DFT results

According to DFT (r2SCAN), an iridium-on-cobalt substitution (Ir_{Co}) (next to 3 Ga and 6 Zr) in Zr₃Co₂Ga₄ intermetallic [No. 174] (1 in 6) (remark: doubtful: two programs disagree under PBEsol) has a density of states within about 0.4 eV of the Fermi level of 0.473 states/eV per atom.
According to DFT (r2SCAN), a tin-on-germanium substitution (Sn_{Ge}) (next to 5 Ge, 2 Nb and 3 Ti) in titanium niobium germanide (TiNb₂Ge₆) [No. 21] (1 in 24) has a density of states within about 0.4 eV of the Fermi level of 0.317 states/eV per atom.
According to SevenNet-0 (machine-learned potential), the (101̄0) face of silver manganese selenide (AgMnSe₂) [No. 164] (9.8 Å film) has a surface energy of 0.25 J/m².
At the DFT (PBEsol) level, the (010) face of chromium nitride (Cr₄N) [No. 43] (4.6 Å film) (remark: doubtful) shows a work function of 3.87 eV.
At the r²SCAN+SOC level, the (112̄0) face of lanthanum palladium copper germanide (La₂PdCuGe₂) [No. 187] (8.6 Å film) shows a density of states within about 0.2 eV of the Fermi level of 0.802 states/eV per atom.
At the DFT (r2SCAN) level, a neutral Al-on-Zn antisite in Pt5ZnAl2 [Cmmm] (32-atom cell) shows a mean outward shift of the defect site's first shell of neighbours of -0.011 Å and a largest shift of a host atom of 0.044 Å.
At the HISS level, the (010) surface of ScAgF4 [P21/c] (10.3 Å film) shows an electron affinity of 3.28 eV.
According to r²SCAN+SOC, a neutral ruthenium vacancy (V_{Ru}) (site 1 of 2) in Ti₄Ru₂NiAl₉ intermetallic [No. 99] (32-atom cell) has a density of states within about 0.4 eV of the Fermi level of 0.642 states/eV per atom.
At the hybrid DFT (HSE06) level, a (110) surface slab of HfAuAg intermetallic (about 8 Å thick, with Cu for the outermost Ag) shows a density of states within about 0.2 eV of the Fermi level of 0.396 states/eV per atom.
According to MACE-MPA-0 (machine-learned potential), the (10-10) surface of YSc2Pd4In [R-3m] (4.0 Å film) has a surface energy of 1.12 J/m².
According to MACE-MPA-0 (machine-learned potential), the (001) face of YFe₄Sn₆ intermetallic [No. 121] (14.1 Å film) has a surface energy of 0.83 J/m².
At the DFT-LDA level, a 2D slab of tin molybdenum selenide (SnMoSe₄) [No. 8] (2 layers) shows a density of states within about 0.2 eV of the Fermi level of 0.413 states/eV per atom.
According to DFT (PBEsol), the (100) face of strontium palladium phosphide (SrPd₂P₄) [No. 139] (13.8 Å film) has a density of states within about 0.2 eV of the Fermi level of 0.133 states/eV per atom.
According to MACE-MPA-0 (machine-learned potential), the (100) face of Ti₂Pd₂Ag intermetallic [No. 127] (11.1 Å film) has a surface energy of 1.65 J/m².
At the r²SCAN+rVV10 level, a neutral silicon vacancy (V_{Si}) in Tl₂HgSiTe₄ [No. 121] (32-atom cell, from the pure elements) shows a formation energy of 2.21 eV.
According to DFT (PBEsol), a (100) film of InP (about 14 Å thick, with Sb for the outermost P) has a mean distance to the nearest neighbour of 2.561 Å, a height between the outermost atoms of 13.24 Å and a distance from a replaced site to the nearest atom of the rest of the film of 2.731 Å.
At the DFT (r2SCAN) level, LuVNO [P4/mmm] shows a largest spin moment on one atom of 2.411 μB.
According to DFT (PBEsol), a niobium-on-zirconium substitution (Nb_{Zr}) in ScZr₄ intermetallic [No. 12] (1 in 24) has a density of states within about 0.4 eV of the Fermi level of 1.397 states/eV per atom.
At the SevenNet-l3i5 (machine-learned potential) level, HfZr2PtAuNiAl3 [Imm2] shows a formation energy of -0.79 eV per atom.
According to DFT (r2SCAN), Ir₄Cu intermetallic [No. 87] has a volume of 13.8 Å³ per atom.
At the PBEsol+DMFT level, Heusler HfCo₂Sn [No. 225] shows a largest lasting moment of a d shell in the paramagnet of 0.524 μB and a largest instantaneous moment of a d shell of 1.433 μB.
At the hybrid DFT (HSE06) level, CoCu3Al5 [I-4m2] shows a computed band gap of 0.00 eV.
According to DFT (r2SCAN), the (101̄0) face of discandium carbide [No. 164] (11.4 Å film) (remark: doubtful: the cells may differ in a second way, such as a distortion that only some of them made, so their differences needn't come from the stated change) has a surface energy of 1.64 J/m².
At the r²SCAN+rVV10 level, Pb₄O₂SBr₂ [No. 12] shows a mean spacing of the layers of 7.207 Å.